First-principles data

Formula & Space group & Case & Functional & Remark & Isotropic surface stress f (tensile positive) [N/m] \\
\hline
C14 ZrOs2 (10-12) surface & - & outermost layer Zr, subsurface 2 Os, Zr and Os & r2SCAN & - & 2.3 \\
YSc4O (021) surface & Cmcm & outermost layer Sc, subsurface Sc and ScO & r2SCAN & - & 1.0 \\
SrZrN2 & R-3m & (10-14) surface, ending in N over SrZr & r2SCAN & - & 2.1 \\
Ti8Al4CO3 (10-10) surface & P-3m1 & outermost layer 2 Al (out of Ti4Al2), subsurface 4 Ti (out of Ti4Al2) and CO3 & r2SCAN & - & 1.4 \\
B13C2 (0001) surface & R-3m & outermost layer half a plane of B, subsurface 3 B & r2SCAN & - & 1.8 \\
TbAl4 (001) surface & Imma & outermost layer half a plane of Al, subsurface TbAl & r2SCAN & - & 0.0 \\
YIrAl (001) surface & Pnma & outermost layer Y, subsurface Ir & r2SCAN & - & 1.2 \\
Pr6RuBr10 (011) surface & P-1 & outermost layer Br, subsurface Br (out of PrBr), Br, Pr, Pr (out of PrBr) and PrBr & r2SCAN+rVV10 & 4f levels left out & 0.0 \\